First-principles data

Crystal, Symmetry, Case, Functional, Mean distance to the closest neighbouring atom [Å], Film thickness measured between the outermost atomic centers [Å], Shortest interatomic contact [Å]
Zn3Ni2Rh, P4/mmm, "(101) surface plane, thickness t = 5.5 Å", r2SCAN meta-GGA, 2.435, 4.458, 2.380